First-principles data

Within r2SCAN+rVV10, the etch step CCl4(g) → CCl3 (on 1 Sr) + Cl (on 2 Sr), where the CCl3 is held only through its Cl, with no bond from its C to the surface (CCl4 breaking its C-Cl bond) on tetragonal SrTiO₃(001) exposing a bare SrO surface plane (surface unit cell of 1.21 nm²) is found to have a zero-point correction to the adsorption energy before reaction of 0.01 eV. The etch step SOCl2(g) → Cl (on 2 Zr) + SOCl (on 1 O and 2 Zr), with the surface's Zr-O parted (SOCl2 breaking its S-Cl bond) on bare monoclinic ZrO2(001) (1.07 nm² cell) was studied in r2SCAN+rVV10 (remark: the surface is metastable, as it has a lower form), where its zero-point correction to the adsorption energy before reaction equals 0.04 eV and its zero-point correction to the reaction energy (from the separated reactants to the product) equals 0.07 eV. The etch step (*C)3Si• + FNO(g) → (*C)3SiF + NO(g) (the dangling bond taking F from FNO) on 4H-SiC(0001), with one H on each top Si atom (0.98 nm² cell) was studied in r2SCAN+rVV10 (remark: on the hexagonally stacked one of this polytype's two terraces), where its zero-point correction to the adsorption energy before reaction equals 0.04 eV and its zero-point correction to the reaction energy (from the separated reactants to the separated products) equals 0.01 eV. Within r2SCAN+rVV10, the reaction Si-H* + Fe(iPr-amd)2 → Si-Fe(iPr-amd)* + HiPr-amd (ligand exchange on a hydrogen-ended surface; iPr-amd = N,N'-diisopropylacetamidinato) on Si(100)-(2×1), with one H on each dimer atom (1.18 nm² cell) is found to have a zero-point correction to the adsorption energy before reaction of -0.01 eV and a zero-point correction to the reaction energy (from the separated reactants to the separated products) of 0.12 eV. Within r2SCAN+rVV10, the reaction ZnEt2 → ZnEt* + Et* (dissociative adsorption) on unfunctionalized a-InGaZnO₄ (1.16 nm² surface cell) (remark: one patch of a glass that a learned potential made) is found to have a zero-point correction to the adsorption energy before reaction of -0.01 eV and a zero-point correction to the reaction energy (from the separated reactants to the product) of 0.00 eV. The reaction O-H* + SnMe(NMe2)3 → O-SnMe(NMe2)2* + HNMe2 (first ligand exchange) on hydroxylated (111) surface of bixbyite-type In₂O₃, bearing 3.4 bridging OH groups per square nanometre (surface cell area 1.78 nm²) was studied in r2SCAN+rVV10, where its zero-point correction to the adsorption energy before reaction equals -0.02 eV and its zero-point correction to the reaction energy (from the separated reactants to the separated products) equals 0.05 eV. Within r2SCAN+rVV10, the etch step (*C)2(*CF)CF + H(g) → (*C)(*CF)CHF + *C• (H• breaking the C-C back bond) on F-terminated diamond(100)-(2×1) with one F per dimer atom (surface unit cell of 1.01 nm²) is found to have a zero-point correction to the adsorption energy before reaction of 0.02 eV and a zero-point correction to the reaction energy (from the separated reactants to the product) of 0.32 eV. The etch step (*N)2(*NH)SiF + CHF3(g) → (*N)2SiF2 + *NH(CHF2) (CHF3 breaking the Si-N back bond (to *NH)) on F/NH-terminated a-Si₃N₄ (4.3 F/nm², 4.3 NH/nm²) (Si site, starting coordination 1 F (1.59 Å) + 3 N (1.69, 1.80, 1.84 Å), rupture of the 1.69 Å bond, lateral cell area 1.16 nm²) was studied in r2SCAN+rVV10 (remark: one patch of a glass that a learned potential made; one site of one small amorphous model; the surface is metastable, as it has a lower form), where its zero-point correction to the adsorption energy before reaction equals 0.03 eV. Within r2SCAN+rVV10, the reaction O-AlBr2* + H2O → O-AlBr(OH)* + HBr (co-reactant's ligand exchange; following O-H* + AlBr3 → O-AlBr2* + HBr; the grafted Al is bonded to one O and two OH of the surface) on hydroxylated α-Al₂O₃(0001) surface (15.3 bridging OH nm⁻²) (surface cell area 1.37 nm²) is found to have a zero-point correction to the adsorption energy before reaction of 0.09 eV.